{"formula": "free-standing (111) slab of polar orthorhombic (Pca21) ZrO2 with 6 cation layers", "case": "c-axis polarization, 1×2 cell (92 Å²) containing 1 O vacancy and 2 La in place of Zr, the dopants in the outermost cation plane on the P+ side, with 2 OH⁻ adsorbed on P+ and 2 H⁺ on P−", "xc": "r²SCAN+rVV10", "remark": "not checked against measurements", "mean change on doping in the bond vectors of cation layer 1 (counted from the polarization's positive face) [Å]": 0.40, "mean change on doping in the bond vectors of cation layer 2 (counted from the polarization's positive face) [Å]": 0.08, "mean change on doping in the bond vectors of cation layer 3 (counted from the polarization's positive face) [Å]": 0.02, "mean change on doping in the bond vectors of cation layer 4 (counted from the polarization's positive face) [Å]": 0.01, "mean change on doping in the bond vectors of cation layer 5 (counted from the polarization's positive face) [Å]": 0.00, "mean change on doping in the bond vectors of cation layer 6 (counted from the polarization's positive face) [Å]": 0.00}